{"compound": "fluorinated α-Al2O3(0001) with 15.3 F/nm²", "system": "ligand transfer F* + TiCl4 → Cl* + TiFCl3, which hands Cl to a top Al atom (originally bonded to 3 O and 3 F; already with 1 Cl in place of as many F), 1.37 nm² cell", "method": "r²SCAN+rVV10", "remark": "a surface atom is also pulled from its site; the product has a lower form", "ZPVE correction to ΔE_rxn (separated products relative to separated reactants) [eV]": -0.03}
{"compound": "disilicon dinitride oxide", "space_group": "Cmc21", "system": "V_{Si} center, in its lowest form at each charge", "method": "HSE06 hybrid DFT", "remark": "a doubtful state; the supercell may bias an open shell's anisotropy; not checked against measurements", "strain derivative of the defect formation energy, dE_f/dε, for biaxial tension in the (001) plane, q = +1, E_F at the VBM [meV/%]": 366, "strain sensitivity of the charged-state formation energy at the VBM, q = +1, uniaxial tensile stress along [100], signed per unit tensile strain [meV/%]": 32}
{"compound": "amorphous Ga-Zn oxide (Ga:Zn = 5:1)", "system": "Zn atom (neighbours O at 1.92, 2.00, 2.04 and 2.12 Å; nearest metal Ga at 3.08 Å; 2.84 Å from the defect) at interstitial H (charge +1; as a hydroxyl; nearest metals Ga at 2.3 Å, Zn at 2.4 Å, Zn at 2.8 Å, Ga at 3.0 Å and Ga at 3.3 Å)", "method": "r²SCAN ΔSCF", "remark": "not checked against measurements; a learned potential made the glass; without the cell's charged background, about 0.2 eV higher per unit of positive charge", "Zn 2p core-level binding energy shift relative to the Zn average in the defect-free film [eV]": 0.64}
{"compound": "monoclinic (P21/c) Hf0.75Zr0.25O2 with Y on 12.5% of the cation sites and compensating vacancies on 3.12% of the O sites", "system": "stress-free, one quasi-random Hf21Zr7Y4O62 cell", "method": "HSE06 hybrid DFT", "remark": "not checked against measurements", "calculated electronic band gap (counting any defect levels) [eV]": 5.20}
{"compound": "ditantalum nitride", "space_group": "P-31m", "system": "migration of the In interstitial", "method": "r2SCAN meta-GGA", "Q_Bader(In), lowest-energy state [e]": -0.80, "μ(In) in the lowest-energy state [Bohr magnetons]": 0, "relaxation volume in the lowest-energy state [Å^3]": 25.9, "shortest In–Ta interatomic distance in the most stable configuration [Å]": 2.48}
{"compound": "reaction SiH4* → SiH3* + H* on Si-terminated NiSi2(111) precovered with 1.7 PF3 per nm²", "system": "1.15 nm² cell", "method": "r²SCAN+rVV10//rev-vdW-DF2", "remark": "not checked against measurements; an adsorbed state may be short-lived", "ΔE_r (each adsorbed species calculated separately) [eV]": -1.01}
{"compound": "a-InGaZnO4:O_i", "system": "at a site where it rests at charge 0 as a peroxide ion, with O bonded to Ga at 1.88 Å, Zn at 2.07 Å, and O bonded to Zn at 2.00 Å, Zn at 2.22 Å", "method": "HSE06 hybrid DFT", "remark": "a learned potential made the glass; not checked against measurements, and a related check on crystals missed; a single hole may be bound too weakly; one site in one model; includes a lasting rearrangement of the glass; a lower form of another sort isn't counted", "effective electron–electron correlation energy U [eV]": -0.63}
{"compound": "thermal-mode ALD Ru on Ru(10-15) (precursor: Ru(Me-amd)2(CO)2, co-reactant: SiH4)", "system": "doses: 10 Pa for 2 s then 100 Pa for 10 s, with 5 s purges, Me-amd: N,N'-dimethylacetamidinate", "method": "a mean-field microkinetic model on rev-vdW-DF2 (worse than guessing on published processes)", "remark": "this model missed its lab check; every site acts as a step edge in the model; the precursor already loosens a ligand as it lands; the model has no sink for the precursor's carbon, so any that stays limits growth; saturation is unsure, as dense layers rebuild the surface; no growth of Ru, with solid Ru2Si3 favoured; that may be false, as this functional puts deposition too far uphill", "net GPC (Ru, 300 °C) [atoms/nm²]": 0.012}